## gas-phase reaction GeCl₄ + CH₃SH → GeCl₃SCH₃ + HCl
ωB97M-V//ωB97X-D3(BJ) results
Eckart transmission coefficient for the highest-energy transition state at 100 °C: 1.3
Eckart transmission coefficient for the highest-energy transition state at 200 °C: 1.2
Eckart transmission coefficient for the highest-energy transition state at 300 °C: 1.1
Eckart transmission coefficient for the highest-energy transition state at 400 °C: 1.1

## monolayer of MoS2, one impact of a neutral 50 eV Ar atom, incident at 75° from the normal, on a line that passes 1.18 Å from S at the top and 0.63 Å from S at the top, slab at 0 K, at the moment of the greatest force on the projectile
PBEsol on r2SCAN geometries results
remark: not checked against measurements; one trajectory, not a mean
system potential energy measured from that of the unperturbed target and the free projectile: 5.58 eV